## BiAlPAs (R3m)
MS-PBEl results
mean density of states in a window of roughly ±0.2 eV centred on E$_F$: 0.309 states/eV per atom

## niobium rhodium germanide NbRhGe (F$\bar{4}$3m)
PET-OMAD-S (machine-learned potential) results
VRH shear modulus G: 77.58 GPa
E$_{VRH}$: 204.7 GPa
second-order elastic constant C$_{11}$: 270.6 GPa
second-order elastic constant C$_{12}$: 147.9 GPa
second-order elastic constant C$_{44}$: 90.77 GPa
ν$_{VRH}$: 0.319